DFT results

* Al$_8$Rh (space group I4/mmm, no. 139): r2SCAN meta-GGA ħω_p 7.24 eV, root mean square (RMS) electron velocity on the Fermi surface 7.85 ×10⁵ m/s, figure of merit ρ$_{0λ}$ 8.16 ×10⁻¹⁶ Ω m², minimum unscreened plasma frequency 6.60 eV, maximum Drude plasma frequency 8.37 eV, electrical resistivity times electron mean free path (ρ·λ) for transport along the best axis 6.39 ×10⁻¹⁶ Ω m²
* Eu$_2$LuS$_3$ (space group P$\bar{3}$m1, no. 164): r2SCAN meta-GGA ħω_p 3.28 eV, root mean square (RMS) electron velocity on the Fermi surface 5.60 ×10⁵ m/s, figure of merit ρ$_{0λ}$ 26.4 ×10⁻¹⁶ Ω m², minimum unscreened plasma frequency 2.10 eV, maximum Drude plasma frequency 3.73 eV, electrical resistivity times electron mean free path (ρ·λ) for transport along the best axis 20.8 ×10⁻¹⁶ Ω m²
* Tl2Cr3Se6 (space group C2/m): r2SCAN meta-GGA ħω_p 1.84 eV, root mean square (RMS) electron velocity on the Fermi surface 3.21 ×10⁵ m/s, figure of merit ρ$_{0λ}$ 55.7 ×10⁻¹⁶ Ω m², minimum unscreened plasma frequency 1.69 eV, maximum Drude plasma frequency 1.96 eV, electrical resistivity times electron mean free path (ρ·λ) for transport along the best axis 49.1 ×10⁻¹⁶ Ω m²
* Ge$_3$MgRh$_4$Sr$_2$ (space group P$\bar{4}$m2, no. 115): r2SCAN meta-GGA ħω_p 3.77 eV, root mean square (RMS) electron velocity on the Fermi surface 5.20 ×10⁵ m/s, figure of merit ρ$_{0λ}$ 18.4 ×10⁻¹⁶ Ω m², minimum unscreened plasma frequency 3.55 eV, maximum Drude plasma frequency 3.88 eV, electrical resistivity times electron mean free path (ρ·λ) for transport along the best axis 16.8 ×10⁻¹⁶ Ω m²
* As$_2$Hf$_2$Ni (space group P6$_3$/mmc, no. 194): r2SCAN meta-GGA ħω_p 2.40 eV, root mean square (RMS) electron velocity on the Fermi surface 5.49 ×10⁵ m/s, figure of merit ρ$_{0λ}$ 48.7 ×10⁻¹⁶ Ω m², minimum unscreened plasma frequency 2.39 eV, maximum Drude plasma frequency 2.41 eV, electrical resistivity times electron mean free path (ρ·λ) for transport along the best axis 48.2 ×10⁻¹⁶ Ω m²
* Mg3Cu13 (space group P4mm): r2SCAN meta-GGA ħω_p 6.67 eV, root mean square (RMS) electron velocity on the Fermi surface 9.12 ×10⁵ m/s, figure of merit ρ$_{0λ}$ 10.5 ×10⁻¹⁶ Ω m², minimum unscreened plasma frequency 5.54 eV, maximum Drude plasma frequency 7.16 eV, electrical resistivity times electron mean free path (ρ·λ) for transport along the best axis 9.33 ×10⁻¹⁶ Ω m²
* Al$_6$La (space group P4/nbm, no. 125): r2SCAN meta-GGA ħω_p 3.91 eV, root mean square (RMS) electron velocity on the Fermi surface 8.96 ×10⁵ m/s, figure of merit ρ$_{0λ}$ 31.4 ×10⁻¹⁶ Ω m², minimum unscreened plasma frequency 2.41 eV, maximum Drude plasma frequency 4.48 eV, electrical resistivity times electron mean free path (ρ·λ) for transport along the best axis 25.1 ×10⁻¹⁶ Ω m²
* B$_2$CaNiRu (space group I$\bar{4}$m2, no. 119): r2SCAN meta-GGA ħω_p 2.01 eV, root mean square (RMS) electron velocity on the Fermi surface 3.93 ×10⁵ m/s, figure of merit ρ$_{0λ}$ 51.4 ×10⁻¹⁶ Ω m², minimum unscreened plasma frequency 0.68 eV, maximum Drude plasma frequency 2.41 eV, electrical resistivity times electron mean free path (ρ·λ) for transport along the best axis 36.2 ×10⁻¹⁶ Ω m²
* Pt$_3$Pu (space group Pm$\bar{3}$m, no. 221): r2SCAN meta-GGA ħω_p 3.50 eV, root mean square (RMS) electron velocity on the Fermi surface 2.62 ×10⁵ m/s, figure of merit ρ$_{0λ}$ 17.1 ×10⁻¹⁶ Ω m², degree of spin polarization of the current -36 %
* AlC$_2$Mn$_4$Si (space group P$\bar{6}$m2, no. 187): r2SCAN meta-GGA ħω_p 2.94 eV, root mean square (RMS) electron velocity on the Fermi surface 3.01 ×10⁵ m/s, figure of merit ρ$_{0λ}$ 19.2 ×10⁻¹⁶ Ω m², minimum unscreened plasma frequency 2.28 eV, maximum Drude plasma frequency 3.21 eV, electrical resistivity times electron mean free path (ρ·λ) for transport along the best axis 16.3 ×10⁻¹⁶ Ω m²
* Ir$_2$NiZr (space group P4/mmm, no. 123): r2SCAN meta-GGA ħω_p 5.35 eV, root mean square (RMS) electron velocity on the Fermi surface 4.86 ×10⁵ m/s, figure of merit ρ$_{0λ}$ 9.09 ×10⁻¹⁶ Ω m², minimum unscreened plasma frequency 4.61 eV, maximum Drude plasma frequency 5.69 eV, electrical resistivity times electron mean free path (ρ·λ) for transport along the best axis 8.17 ×10⁻¹⁶ Ω m²
* As$_3$Co$_4$Ge (space group Pm, no. 6): r2SCAN meta-GGA ħω_p 3.11 eV, root mean square (RMS) electron velocity on the Fermi surface 3.67 ×10⁵ m/s, figure of merit ρ$_{0λ}$ 20.8 ×10⁻¹⁶ Ω m², minimum unscreened plasma frequency 2.61 eV, maximum Drude plasma frequency 3.84 eV, electrical resistivity times electron mean free path (ρ·λ) for transport along the best axis 14.9 ×10⁻¹⁶ Ω m²
* Mg8RuIr2 (space group Immm): r2SCAN meta-GGA ħω_p 3.61 eV, root mean square (RMS) electron velocity on the Fermi surface 5.00 ×10⁵ m/s, figure of merit ρ$_{0λ}$ 20.1 ×10⁻¹⁶ Ω m², minimum unscreened plasma frequency 2.86 eV, maximum Drude plasma frequency 4.29 eV, electrical resistivity times electron mean free path (ρ·λ) for transport along the best axis 14.7 ×10⁻¹⁶ Ω m²
* LaNiP$_2$Rh (space group P4/nmm, no. 129): r2SCAN meta-GGA ħω_p 2.31 eV, root mean square (RMS) electron velocity on the Fermi surface 3.43 ×10⁵ m/s, figure of merit ρ$_{0λ}$ 38.5 ×10⁻¹⁶ Ω m², minimum unscreened plasma frequency 2.21 eV, maximum Drude plasma frequency 2.36 eV, electrical resistivity times electron mean free path (ρ·λ) for transport along the best axis 35.3 ×10⁻¹⁶ Ω m²
* RhNdGe2 (space group Cmcm, no. 63): r2SCAN meta-GGA ħω_p 4.92 eV, root mean square (RMS) electron velocity on the Fermi surface 6.57 ×10⁵ m/s, figure of merit ρ$_{0λ}$ 14.1 ×10⁻¹⁶ Ω m², minimum unscreened plasma frequency 2.83 eV, maximum Drude plasma frequency 6.01 eV, electrical resistivity times electron mean free path (ρ·λ) for transport along the best axis 9.69 ×10⁻¹⁶ Ω m²
* Ba2Pt6SnSb (space group C2/m): r2SCAN meta-GGA ħω_p 3.13 eV, root mean square (RMS) electron velocity on the Fermi surface 5.00 ×10⁵ m/s, figure of merit ρ$_{0λ}$ 27.1 ×10⁻¹⁶ Ω m², minimum unscreened plasma frequency 2.33 eV, maximum Drude plasma frequency 3.51 eV, electrical resistivity times electron mean free path (ρ·λ) for transport along the best axis 22.3 ×10⁻¹⁶ Ω m²
* Y5Ga2Ge (space group I4/mcm): r2SCAN meta-GGA ħω_p 1.67 eV, root mean square (RMS) electron velocity on the Fermi surface 1.82 ×10⁵ m/s, figure of merit ρ$_{0λ}$ 35.7 ×10⁻¹⁶ Ω m², minimum unscreened plasma frequency 1.48 eV, maximum Drude plasma frequency 1.76 eV, electrical resistivity times electron mean free path (ρ·λ) for transport along the best axis 32.1 ×10⁻¹⁶ Ω m²
* HfSb$_6$Y$_5$ (space group C2/m, no. 12): r²SCAN+rVV10 ħω_p 3.05 eV, root mean square (RMS) electron velocity on the Fermi surface 6.94 ×10⁵ m/s, figure of merit ρ$_{0λ}$ 37.2 ×10⁻¹⁶ Ω m², minimum unscreened plasma frequency 2.98 eV, maximum Drude plasma frequency 3.17 eV, electrical resistivity times electron mean free path (ρ·λ) for transport along the best axis 34.4 ×10⁻¹⁶ Ω m²
* Ni$_{13}$Pd$_2$ (space group P$\bar{1}$, no. 2): r2SCAN meta-GGA ħω_p 4.17 eV, root mean square (RMS) electron velocity on the Fermi surface 2.57 ×10⁵ m/s, figure of merit ρ$_{0λ}$ 11.9 ×10⁻¹⁶ Ω m², minimum unscreened plasma frequency 4.00 eV, maximum Drude plasma frequency 4.45 eV, electrical resistivity times electron mean free path (ρ·λ) for transport along the best axis 10.4 ×10⁻¹⁶ Ω m²
* TaFeRhPt (space group Pmmm): r2SCAN meta-GGA ħω_p 4.16 eV, root mean square (RMS) electron velocity on the Fermi surface 5.77 ×10⁵ m/s, figure of merit ρ$_{0λ}$ 17.6 ×10⁻¹⁶ Ω m², minimum unscreened plasma frequency 4.13 eV, maximum Drude plasma frequency 4.22 eV, electrical resistivity times electron mean free path (ρ·λ) for transport along the best axis 16.1 ×10⁻¹⁶ Ω m²
* CoGa$_2$La$_6$ (space group P$\bar{6}$2m, no. 189): r2SCAN meta-GGA ħω_p 2.35 eV, root mean square (RMS) electron velocity on the Fermi surface 2.18 ×10⁵ m/s, figure of merit ρ$_{0λ}$ 21.9 ×10⁻¹⁶ Ω m², minimum unscreened plasma frequency 1.93 eV, maximum Drude plasma frequency 3.01 eV, electrical resistivity times electron mean free path (ρ·λ) for transport along the best axis 14.1 ×10⁻¹⁶ Ω m²
* BiCoLa$_3$ (space group I4/mcm, no. 140): r²SCAN+rVV10 ħω_p 2.52 eV, root mean square (RMS) electron velocity on the Fermi surface 3.67 ×10⁵ m/s, figure of merit ρ$_{0λ}$ 31.5 ×10⁻¹⁶ Ω m², minimum unscreened plasma frequency 2.45 eV, maximum Drude plasma frequency 2.64 eV, electrical resistivity times electron mean free path (ρ·λ) for transport along the best axis 27.9 ×10⁻¹⁶ Ω m²
* Ga$_{11}$PdSr (space group C2/m, no. 12): r2SCAN meta-GGA ħω_p 5.60 eV, root mean square (RMS) electron velocity on the Fermi surface 8.56 ×10⁵ m/s, figure of merit ρ$_{0λ}$ 14.5 ×10⁻¹⁶ Ω m², minimum unscreened plasma frequency 4.83 eV, maximum Drude plasma frequency 6.25 eV, electrical resistivity times electron mean free path (ρ·λ) for transport along the best axis 12.1 ×10⁻¹⁶ Ω m²
* Pt$_8$WZn$_2$ (space group C2/m, no. 12): r2SCAN meta-GGA ħω_p 2.68 eV, root mean square (RMS) electron velocity on the Fermi surface 2.55 ×10⁵ m/s, figure of merit ρ$_{0λ}$ 19.9 ×10⁻¹⁶ Ω m², minimum unscreened plasma frequency 2.29 eV, maximum Drude plasma frequency 2.96 eV, electrical resistivity times electron mean free path (ρ·λ) for transport along the best axis 16.9 ×10⁻¹⁶ Ω m²
* AgAl$_6$Ga$_8$ (space group P$\bar{3}$, no. 147): r2SCAN meta-GGA ħω_p 6.55 eV, root mean square (RMS) electron velocity on the Fermi surface 9.77 ×10⁵ m/s, figure of merit ρ$_{0λ}$ 11.9 ×10⁻¹⁶ Ω m², minimum unscreened plasma frequency 5.82 eV, maximum Drude plasma frequency 7.81 eV, electrical resistivity times electron mean free path (ρ·λ) for transport along the best axis 8.70 ×10⁻¹⁶ Ω m²
* CoHfRh$_2$ (space group P4/mmm, no. 123): r2SCAN meta-GGA ħω_p 4.94 eV, root mean square (RMS) electron velocity on the Fermi surface 5.36 ×10⁵ m/s, figure of merit ρ$_{0λ}$ 11.5 ×10⁻¹⁶ Ω m², minimum unscreened plasma frequency 4.92 eV, maximum Drude plasma frequency 5.00 eV, electrical resistivity times electron mean free path (ρ·λ) for transport along the best axis 11.1 ×10⁻¹⁶ Ω m²
* Ga$_3$Mg$_2$Ni$_2$ (space group C2/m, no. 12): r2SCAN meta-GGA ħω_p 5.29 eV, root mean square (RMS) electron velocity on the Fermi surface 7.57 ×10⁵ m/s, figure of merit ρ$_{0λ}$ 14.3 ×10⁻¹⁶ Ω m², minimum unscreened plasma frequency 4.03 eV, maximum Drude plasma frequency 6.48 eV, electrical resistivity times electron mean free path (ρ·λ) for transport along the best axis 10.2 ×10⁻¹⁶ Ω m²
* Ni$_6$P$_2$Sb$_4$Sr$_3$ (space group Immm, no. 71): r2SCAN meta-GGA ħω_p 3.14 eV, root mean square (RMS) electron velocity on the Fermi surface 3.26 ×10⁵ m/s, figure of merit ρ$_{0λ}$ 18.4 ×10⁻¹⁶ Ω m², minimum unscreened plasma frequency 1.85 eV, maximum Drude plasma frequency 3.63 eV, electrical resistivity times electron mean free path (ρ·λ) for transport along the best axis 14.2 ×10⁻¹⁶ Ω m²
* Ga$_4$La$_3$Pt$_7$ (space group C2/m, no. 12): r2SCAN meta-GGA ħω_p 3.45 eV, root mean square (RMS) electron velocity on the Fermi surface 4.86 ×10⁵ m/s, figure of merit ρ$_{0λ}$ 21.3 ×10⁻¹⁶ Ω m², minimum unscreened plasma frequency 2.60 eV, maximum Drude plasma frequency 4.18 eV, electrical resistivity times electron mean free path (ρ·λ) for transport along the best axis 15.0 ×10⁻¹⁶ Ω m²
* YAuIn (space group P63/mmc): r2SCAN meta-GGA ħω_p 5.64 eV, root mean square (RMS) electron velocity on the Fermi surface 7.96 ×10⁵ m/s, figure of merit ρ$_{0λ}$ 12.7 ×10⁻¹⁶ Ω m², minimum unscreened plasma frequency 5.03 eV, maximum Drude plasma frequency 6.71 eV, electrical resistivity times electron mean free path (ρ·λ) for transport along the best axis 9.15 ×10⁻¹⁶ Ω m²
* Ge$_2$S$_3$Sc$_6$Si (space group C2/m, no. 12): r2SCAN meta-GGA ħω_p 2.82 eV, root mean square (RMS) electron velocity on the Fermi surface 5.37 ×10⁵ m/s, figure of merit ρ$_{0λ}$ 34.7 ×10⁻¹⁶ Ω m², minimum unscreened plasma frequency 2.42 eV, maximum Drude plasma frequency 3.05 eV, electrical resistivity times electron mean free path (ρ·λ) for transport along the best axis 29.6 ×10⁻¹⁶ Ω m²
* Ba2PdP (space group P21/m): r²SCAN+rVV10 ħω_p 2.08 eV, root mean square (RMS) electron velocity on the Fermi surface 2.66 ×10⁵ m/s, figure of merit ρ$_{0λ}$ 32.6 ×10⁻¹⁶ Ω m², minimum unscreened plasma frequency 1.16 eV, maximum Drude plasma frequency 2.96 eV, electrical resistivity times electron mean free path (ρ·λ) for transport along the best axis 17.6 ×10⁻¹⁶ Ω m²